{"formula": "monoclinic ordered Cd0.5Zn0.5WO4", "sg": "P2", "case": "neutral missing W atom (6-fold site), 24 atoms per supercell, pure elements as reference", "xc": "LAK", "remark": "doubtful: it includes the strain energy of another functional's geometry", "formation enthalpy [eV]": 17.67}
{"formula": "Nb3Br8", "sg": "R-3m", "case": "sheet, 1 layer", "xc": "PBE+D3(BJ)", "vacuum work function [eV]": 4.38}